{"formula": "short-circuited TiN(111)/Al0.67Sc0.33N(0001)/TiN(111) capacitor with a wurtzite film and Ti-terminated electrodes", "case": "8 cation planes thick, ordered alloy with zigzag chains of the rarer cation, rock-salt TiN strained to fit the film, single domain, with Al in place of the metal of the electrode's first plane at its top interface, polarized toward the top interface, planes counted from the interface that the polarization points away from", "xc": "r2SCAN+rVV10", "remark": "not checked against measurements; the electrode is strained by up to 5.6%", "local cation–anion polar displacement normal to the interface at cation plane 1 [Å]": 0.63, "local cation–anion polar displacement normal to the interface at cation plane 2 [Å]": 0.52, "local cation–anion polar displacement normal to the interface at cation plane 3 [Å]": 0.53, "local cation–anion polar displacement normal to the interface at cation plane 4 [Å]": 0.54, "local cation–anion polar displacement normal to the interface at cation plane 5 [Å]": 0.54, "local cation–anion polar displacement normal to the interface at cation plane 6 [Å]": 0.53}